Computed values

DFT-PBEsol predicts that ordered AlAs0.2Sb0.8 in I-4, #82 has a polycrystalline shear wave velocity of 2.712 km s⁻¹ and an elastic-constant Debye temperature T_D of 296.3 K. DFT-r2SCAN predicts that NaLiBe2Sb2 in P-3m1 (+2.4% uniaxial strain along [11-20]) has a lowest zone-center optical phonon frequency (negative if imaginary) of 37.34 cm^-1.